- free-standing (010) slab of nonpolar orthorhombic (Pbcn) ZrO2 with 6 cation layers, indexing cell: 5.0 × 5.6 × 5.2 Å, adsorbates: none: r2SCAN+rVV10 (remark: not checked against measurements; the Pbcn crystal isn't quite a minimum; the film left that phase as it relaxed, and what it became depends on the search) effective coordination number (ECN) in cation layer 1 from the surface, top and bottom averaged 4.6, effective coordination number (ECN) in cation layer 2 from the surface, top and bottom averaged 5.7, effective coordination number (ECN) in cation layer 3 from the surface, top and bottom averaged 6.1
- freestanding Hf0.5Zr0.5O2 membrane with (100) faces and 6 cation layers, derived from the antipolar orthorhombic Pbca polymorph, indexed using lattice parameters 10.0, 5.2 and 5.1 Å, Hf planes alternating with Zr planes, 2 O-to-NH exchange(s) per 27 Å² on each of the two surfaces: r2SCAN+rVV10 (remark: not checked against measurements) effective coordination number (ECN) in cation layer 1 from the surface, top and bottom averaged 5.6, effective coordination number (ECN) in cation layer 2 from the surface, top and bottom averaged 6.7, effective coordination number (ECN) in cation layer 3 from the surface, top and bottom averaged 6.9